Calculations on an O vacancy in rutile (TiO$_2$) (charge 0, spin 1, about C1 symmetry, nucleus: O with 3 Ti at 1.88 to 1.98 Å, 5.8 Å from the atom with the most spin) with HSE06 yield an isotropic ¹⁷O hyperfine coupling a of 3.40 MHz, an axial ¹⁷O hyperfine coupling b (A∥ = a + 2b) of -1.64 MHz, a net spin on the atom (in its Voronoi cell) of 0.017 electrons, a net s spin on the atom (in its PAW sphere) of -0.001 electrons and a net p spin on the atom (in its PAW sphere) of -0.009 electrons. With B3LYP-D4/C-PCM, we obtain for the third intermediate in the aqueous cleavage of the Sn-O bond of Sn(OH)3-OGa(OH)2(H2O) (a cluster model of an oxide of In, Ga, Zn or Sn, such as IGZO or ITO) by H3PO4 (3 further explicit waters, etchant at 1 mol/L, a path on which the metal first binds the new group; at this point: with the bond whole and a new group other than water on the metal) a Sn-O distance (bond to the leaving group) of 2.178 Å. Calculations on wurtzite Al$_{0.75}$Sc$_{0.25}$N alloyed with Y at 16.7% of the cation sites ((0001) film at +1% biaxial strain, one quasi-random Al28Sc12Y8N48 cell, uniform polarization reversal through the layered hexagonal structure) with r²SCAN+rVV10 (remark: this method missed its lab check; real films switch at far lower fields) yield an intrinsic coercive field from the path's steepest slope (forward) of 18.7 MV/cm and an intrinsic coercive field from the path's steepest slope (backward) of 19.4 MV/cm. Calculations on the initial uptake of tetrakis(dimethylamido)hafnium after the inhibitor acetylacetone (enol) (100 Pa; a layer with a one-molecule gap in each cell wherever it stays) on clean W(110) vs. SiOCH modelled as methylated a-SiO$_2$ with 2.8 Si-CH$_3$/nm² and 1.4 OH/nm² (precursor at 10 Pa) with transition-state theory on r²SCAN+rVV10 (no better than guessing on published processes) (remark: this method missed its lab check on sticking probabilities; first steps on ideal surfaces, not a film's selectivity; one patch of a glass that a learned potential made; the slab may have a lower form; this approach missed its lab check on selectivity; uptake on SiOCH may be too high; uptake on W(110) is rough) yield a log10 of the uptake rate on W(110) over that on SiOCH (150 °C) of -3.4, a log10 of the uptake rate on W(110) over that on SiOCH (250 °C) of -4.8 and a log10 of the uptake rate on W(110) over that on SiOCH (350 °C) of -5.7. With r²SCAN ΔSCF, we obtain for an In atom (neighbours O at 2.16, 2.20, 2.21, 2.28 and 2.47 Å; H at 1.73 Å; nearest metal Zn at 2.81 Å; 1.73 Å from the defect) at an O vacancy holding two H (charge 0; as two H on metals; the missing O was bonded to 1 In, 1 Ga and 2 Zn; nearest metals Ga at 1.9 Å, Zn at 2.1 Å, Zn at 3.1 Å, In at 3.3 Å and In at 3.4 Å) in amorphous InGaZnO$_4$ generated with a cooling rate of 270 K/ps (remark: not checked against measurements; a learned potential made the glass; includes a lasting rearrangement of the glass) a core-level In 3d binding-energy shift (relative to its element's mean in the defect-free film) of -0.14 eV. Calculations on a free-standing ZrO$_2$ slab (parent phase: polar orthorhombic Pca21, orientation: (101), cation layers: 8) (polar axis c, with 1 × (O replaced by N on the positive face and H⁺ added on the negative face) per 37 Å² cell) with HSE06 on r²SCAN+rVV10 geometries (remark: not checked against measurements) yield a surface energy (mean of both faces, relative to the crystal and free NH3 and H2O at 0 K) of 1.77 J/m², an energy relative to the bulk monoclinic (P21/c) phase and free NH3 and H2O at 0 K of 576.1 meV per cation, an energy of the crystal that it was cut from relative to the bulk monoclinic (P21/c) phase of 62.7 meV per cation and an energy change from the bare film (per pair of charges put on the faces, taking up NH3 and giving off H2O, negative if favorable) of -0.015 eV. With r²SCAN+rVV10, we obtain for Si(100) slab with H surface coverage of 13.5 atoms per square nanometre, built from the bare p(2×2) surface with buckled dimers (1.18 nm² cell) (remark: a rebuilt layer, which a real surface needn't reach) a mean Bader charge (added H bonded to 1 Si) of -0.67 e and a mean H-Si bond length (added H bonded to 1 Si) of 1.488 Å. With rev-vdW-DF2//r²SCAN+rVV10, we obtain for methylsilane adsorbed on amorphous Al2O3 with 7.2 OH per nm² (1.11 nm² cell) (remark: not checked against measurements; includes a surface proton's move; one patch of a glass that a learned potential made; the slab has a lower form) a molecular adsorption energy (negative if bound) of -0.45 eV.